Simulation summary

We ran r²SCAN+D3(BJ) on Ca2Na2AsP [P-4m2] and found that its ε_s is 9.

We ran rev-vdW-DF2 on Co3PtGe2 [P4mm] and found that its theoretical bandgap energy is 0.0 eV.

When Ca8SeSTe6 [Pmm2] is calculated with r2SCAN, the E_f is -1.9 eV/atom.

We ran PBEsol on KRbCl2 [Fm-3m] (remark: without LO-TO splitting) and found that its maximum zone-center phonon frequency (no LO-TO splitting) is 132 cm^-1.

We ran PBEsol+DMFT on CuPdCa2N2 [Pmmm] and found that its max. long-lived d moment (PM state) is 0.067 μ_B, its maximum equal-time d-shell moment is 0.723 μ_B and its mass enhancement m*/m is 1.017.

When Ga7P4N3 [R3m] is calculated with HSE06 (remark: doubtful: it includes the strain energy of another functional's geometry), the E_f is -0.2 eV/atom.

When Al2PSb [Pmc2_1] (at 4 GPa) is calculated with r2SCAN, the maximum first-shell Al–neighbour separation r_max is 2.617 Å and the relative volume variation is -4.972 %.

We ran GAM on PtIrLa [P-6m2] and found that its average volume per atom is 23 A^3/atom.